Simulation summary

Calculations on the gas-phase ion-pair formation e⁻ + Hf(NMe2)3(SMe) → Hf(NMe2)3⁺ + SMe⁻ + e⁻ with r2SCAN-D4//ωB97X-D3(BJ) (remark: not checked against measurements) yield a thermochemical threshold energy at 0 K of 7.52 eV.
With CCSD(T)//ωB97X-D3(BJ), we obtain for the gas-phase dissociative ionization e⁻ + BCl2(OtBu) → BCl2⁺ + OtBu + 2 e⁻ (remark: not checked against measurements) a thermochemical threshold energy at 0 K of 13.22 eV.